First-principles data

Formula & System & Method & Remark & Result \\
\hline
amorphous InGaZnO4 with a low mass density of 5.24 g cm⁻³ & In atom (bonded to 5 O; 3.39 Å from the defect) at an O vacancy holding two H (charge 0; as two H on metals; the missing O was bonded to 2 Ga and 1 Zn; nearest metals Ga at 1.9 Å, Zn at 2.1 Å, Ga at 2.2 Å, In at 3.4 Å and Ga at 3.7 Å) & HSE06 on r2SCAN geometries & such values missed their lab check, which had only other elements; a learned potential made the glass & quadrupole coupling C_Q of ¹¹⁵In -286 MHz \\
amorphous In-Zn mixed oxide with a molar In-to-Zn ratio of 1:1 & In atom (bonded to 5 O at 2.05 to 2.23 Å), pristine, quenched model 4 & r2SCAN with semicore states & such values missed their lab check, which had only other elements; a learned potential made the glass & quadrupole coupling C_Q of ¹¹⁵In 434 MHz \\
amorphous indium gallium zinc oxide with an atomic ratio of In:Ga:Zn = 4:2:3 & In atom (bonded to 6 O at 2.04 to 2.29 Å), pristine, quenched model 4 & r²SCAN & such values missed their lab check, which had only other elements; a learned potential made the glass & quadrupole coupling C_Q of ¹¹⁵In -281 MHz; field-gradient asymmetry η 0.69 \\
amorphous indium gallium zinc oxide with an atomic ratio of In:Ga:Zn = 5:1:3 & In atom (bonded to 5 O at 2.02 to 2.28 Å), pristine, quenched model 4 & HSE06 on r2SCAN geometries & such values missed their lab check, which had only other elements; a learned potential made the glass & quadrupole coupling C_Q of ¹¹⁵In -175 MHz \\
amorphous indium gallium zinc oxide with an atomic ratio of In:Ga:Zn = 2:1:1 & In atom (bonded to 5 O; to 6 O without the defect; 2.70 Å from the defect) at an O vacancy (charge +2; the missing O was bonded to 2 In and 1 Ga; nearest metals In at 2.3 Å, Ga at 2.4 Å, In at 2.4 Å, In at 2.7 Å and Ga at 3.5 Å) & LAK on r2SCAN geometries & such values missed their lab check, which had only other elements; a learned potential made the glass; includes a lasting rearrangement of the glass & quadrupole coupling C_Q of ¹¹⁵In 193 MHz \\
amorphous indium gallium zinc oxide with an atomic ratio of In:Ga:Zn = 5:1:6 & In atom (bonded to 5 O at 2.12 to 2.23 Å), pristine, quenched model 4 & HSE06 on r2SCAN geometries & such values missed their lab check, which had only other elements; a learned potential made the glass & quadrupole coupling C_Q of ¹¹⁵In 100 MHz \\
amorphous indium gallium zinc oxide with an atomic ratio of In:Ga:Zn = 2:1:2 & In atom (bonded to 6 O at 2.11 to 2.28 Å), pristine, quenched model 4 & HSE06 on r2SCAN geometries & such values missed their lab check, which had only other elements; a learned potential made the glass & quadrupole coupling C_Q of ¹¹⁵In 154 MHz \\
amorphous In-Zn mixed oxide with a molar In-to-Zn ratio of 2:1 & In atom (bonded to 6 O; 3.29 Å from the defect) at interstitial H (charge -1; as H on metal; nearest metals Zn at 1.7 Å, In at 2.0 Å, Zn at 2.7 Å, In at 2.8 Å and In at 3.2 Å) & LAK on r2SCAN geometries & such values missed their lab check, which had only other elements; a learned potential made the glass; usually not the lowest form at this charge & quadrupole coupling C_Q of ¹¹⁵In 111 MHz \\
amorphous indium gallium zinc oxide with an atomic ratio of In:Ga:Zn = 3:1:2 & In atom (bonded to 5 O at 2.07 to 2.23 Å) (the lower in coupling of 2 such), pristine, quenched model 2 & r²SCAN & such values missed their lab check, which had only other elements; a learned potential made the glass & quadrupole coupling C_Q of ¹¹⁵In -246 MHz; field-gradient asymmetry η 0.71 \\
amorphous In-Ga mixed oxide with a molar In-to-Ga ratio of 3:1 & In atom (bonded to 6 O; 3.78 Å from the defect) at an O vacancy holding one H (charge -1; as H on metal; the missing O was bonded to 3 In and 1 Ga; nearest metals In at 2.0 Å, Ga at 2.1 Å, In at 2.5 Å, In at 3.3 Å and In at 3.6 Å) & LAK on r2SCAN geometries & such values missed their lab check, which had only other elements; a learned potential made the glass; it may ionize in a larger cell; metals trap two of the electrons, and in HSE06 such forms are almost never as stable as charge +1; includes a lasting rearrangement of the glass & quadrupole coupling C_Q of ¹¹⁵In 73 MHz \\
amorphous In2O3 & In atom (bonded to 5 O; 2.24 Å from the defect) at interstitial H (charge -1; as a hydroxyl; nearest metals In at 2.2 Å, In at 2.4 Å, In at 2.5 Å, In at 3.0 Å and In at 3.4 Å) & HSE06 on r2SCAN geometries & such values missed their lab check, which had only other elements; a learned potential made the glass; it may ionize in a larger cell; metals trap two of the electrons, and in HSE06 such forms are almost never as stable as charge +1 & quadrupole coupling C_Q of ¹¹⁵In 330 MHz \\
amorphous indium gallium zinc oxide with an atomic ratio of In:Ga:Zn = 10:1:1 & In atom (bonded to 5 O at 2.08 to 2.32 Å), pristine, quenched model 2 & HSE06 on r2SCAN geometries & such values missed their lab check, which had only other elements; a learned potential made the glass & quadrupole coupling C_Q of ¹¹⁵In 371 MHz \\